DFT results

Na4KSbO5 [C2/m] by DFT-r2SCAN → quadrupole coupling size (Sb) 340 MHz, highest NQR line (Sb) 102 MHz
CsK2NpCl6 [P21/c] by r2SCAN+U → band centre from the valence band top (filled shells, Np 5f) -0.26 eV, electrons per atom (filled shells, Cl 3p) 5.6, band centre from the valence band top (filled shells, Cl 3p) -3.07 eV